First-principles data

r²SCAN gives the zirconium lead phosphide Zr2PbP (P63/mmc) ((10-10) plane strained biaxially by -0.5%) a volume of 21.8 Å³/atom. r²SCAN predicts that ScZrFeGe2 (C2/m) has a volume of 16.8 Å³/atom. GGA-PBEsol gives PbInIO6 (P312) a static dielectric constant of 17.2. vdW-DF-C09 predicts that La5InSe4 (I4/m) (remark: doubtful: it includes the strain energy of another functional's geometry) has a formation energy of -1.71 eV/atom.